Simulation summary

wz-ZnO:Na,B with 8.33% Na and 8.33% B as percentages of all cation sites, 0 GPa, Zn$_{40}$Na$_4$B$_4$O$_{48}$ quasirandom supercell, single configuration
functional: HSE06 hybrid DFT
remark: not checked against measurements
static dielectric constant in the c-plane, strain-clamped: 8.64
clamped static relative permittivity along the c axis: 11.10

gallium-doped wurtzite Zn$_{0.67}$Mg$_{0.33}$O (8.33% of the cation sites) with 4.17% compensating cation vacancies, 0 GPa, Zn$_{26}$Mg$_{16}$Ga$_4$O$_{48}$ quasirandom supercell, single configuration
functional: GGA-PBEsol
remark: not checked against measurements
static dielectric constant in the c-plane, strain-clamped: 8.12
clamped static relative permittivity along the c axis: 9.88